First-principles data

Within HSE06 + transition-state theory with r²SCAN prefactors, interstitial hydrogen in amorphous indium gallium zinc oxide (In:Ga:Zn = 1:1:2) (sample #1, 162 atoms) (remark: a learned potential made the glass; the activation energy is too high, to judge by measurements) is found to have a log10 of the diffusion pre-exponential factor D0 in cm²/s, charge state +1, 100 to 400 °C of -1.4.

inward diffusion of Cl at the Al/Rh-terminated RhAl(110) surface (1.3 Cl atoms/nm², from its most stable site on the surface to that 2.15 to 4.3 Å deep) was studied in r²SCAN+rVV10 + harmonic transition-state theory on rescaled rev-vdW-DF2 geometries and vibrations (remark: not checked against measurements; the saddle leads to a state with a displaced host atom), where its rate constant at 200 °C expressed as log₁₀(k/s⁻¹) equals -84.0, its rate constant at 300 °C expressed as log₁₀(k/s⁻¹) equals -67.2 and its rate constant at 400 °C expressed as log₁₀(k/s⁻¹) equals -55.5.

Within r²SCAN with semicore states, a Ga atom (bonded to 4 O at 1.80 to 1.88 Å) (the higher in coupling of 2 such) in amorphous ternary oxide containing gallium and zinc in a mole ratio of 5 to 1 (melt-quench model no. 7, without defects) (remark: such values missed their lab check; a learned potential made the glass) is found to have a ⁷¹Ga C_Q of 14.7 MHz.

Within RPBE, Si substituting for W at the (103)[010] symmetric tilt grain boundary in C11b WSi2 (one antisite atom per 1.00 nm²) (remark: not checked against measurements) is found to have an E_seg at the most stable segregation site, relative to a substitutional site in bulk WSi2 (negative if bound) of -1.38 eV.

the gas-phase dissociative electron attachment e⁻ + Pt(CO)3(PMe3) → Pt(CO)2(PMe3)⁻ + CO was studied in ωB97M-V//ωB97X-D3(BJ) (remark: not checked against measurements), where its thermochemical reaction threshold ΔE(0 K) equals 0.27 eV.

Within r²SCAN on HSE06 geometries, Si on Al's site next to a vacancy of Al in wurtzite AlN (P63mc) (charge 0, spin 1, about C1 symmetry, nucleus: Al with 4 N at 1.87 to 1.90 Å, 1.87 Å from the atom with the most spin) (remark: the isotropic part lacks core polarization) is found to have an isotropic ²⁷Al HFCC of -14.3 MHz and an axial part b of the aluminum-27 hyperfine interaction (A∥ = A_iso + 2b) of 0.38 MHz.

The reaction CBr4(g) → CBr3* + Br* (dissociative adsorption) at the two atoms of one dimer (bare As and bare As) on clean GaAs(001)-(2×4)β2 (top dimer, 2.55 nm² surface cell) was studied in r²SCAN+rVV10, where its C–As distance for the bond formed in the reaction, in the product equals 2.00 angstrom and its Br–As distance for the bond formed in the reaction, in the product equals 2.57 angstrom.

Within r²SCAN, argon at the [1-10] tilt Σ3 (112) symmetric coincidence-site-lattice grain boundary in BCC Mo (one segregated atom for every 0.73 nm² of boundary) (remark: not checked against measurements) is found to have a ΔE_seg,FS from substitutional bulk Mo, minimum-energy site on either fracture surface, negative if bound of -8.57 eV.

A foreign Au atom on the (111) crystal face of Cu (#225) (Au adatom at an fcc hollow site on the terrace, unreconstructed vicinal (557) surface, A-type steps, terrace width 12.4 Å, one Au per 7.6 Å of step length) was studied in GGA-PBEsol (remark: converged only to about 0.04 eV), where its change in work function (Φ − Φ_clean) equals -0.12 eV.

Rh(cyclo[CCHCHCHCH])(CO)2 on Rh(100) was studied in RPBE//rev-vdW-DF2 (remark: the same calculation in rev-vdW-DF2 missed its lab check; an adsorbate's ring lies on the surface, and has nearly left its metal), where its formation energy (reference phases: Rh(s), CH4(g), H2O(g), H2(g)) equals 8.66 eV.

The band of the Si-O stretch of OH bonded to Si (the 3rd highest in wavenumber of 3 such; one mode per cell) at the reacting site after the step O-H* + Si(nPr)(OMe)3 → O-Si(OMe)3* + C3H8 on α-cristobalite SiO2(101) with 4.9 single silanols per nm² (1.6 nm² cell) was studied in r²SCAN+rVV10 (remark: the product may have lower forms), where its mean internuclear distance r of the bonds taking part in the stretch equals 1.631 angstrom and its Cartesian IFC between the bonded atoms in the bond direction equals 25.8 eV/Å².

Within CCSD(T)//ωB97X-D3(BJ), the gas-phase dissociative ionization e⁻ + S(OH)(OtBu) → S(OH)⁺ + OtBu + 2 e⁻ (remark: not checked against measurements) is found to have a thermochemical reaction threshold ΔE(0 K) of 12.31 eV.